{"compound": "Ba2ZrMnO6", "space_group": "P4/mmm", "method": "GGA-PBE", "remark": "not the ground state", "volume [Å^3/atom]": 13.6}
{"compound": "Ga2LaYO6", "space_group": "R32", "method": "GGA-PBE", "volume [Å^3/atom]": 11.8}
{"compound": "YHfNi4", "space_group": "No. 216", "method": "SevenNet-0 (machine-learned potential)", "bulk modulus B_0 [GPa]": 154}
{"compound": "InGa2AlO6", "space_group": "No. 146", "system": "Si atom occupying a Ga lattice site (SiGa) (site 2 of 2), substituted fraction x = 1/8", "method": "GGA-PBEsol", "substitutional energy [eV]": -0.70}
{"compound": "211 MAX phase vanadium aluminum carbide", "system": "Pb atom occupying an Al lattice site (Pb_Al), substituted fraction x = 1/8", "method": "SevenNet-l3i5 (machine-learned potential)", "substitutional energy [eV]": 1.56}
{"compound": "MoVS4", "space_group": "No. 187", "system": "Al atom occupying a vanadium lattice site (Al_V), substituted fraction x = 1/4", "method": "rev-vdW-DF2", "substitutional energy [eV]": 2.20}
{"compound": "Zr4Se4TeS3", "system": "2D sheet", "method": "GGA-PBEsol", "remark": "doubtful", "electron affinity [eV]": 5.25}
{"compound": "CrFeTe2", "space_group": "No. 44", "system": "(010) surface plane, 17.1 Å thin film", "method": "LDA", "net spin moment [μB/atom]": 1.54}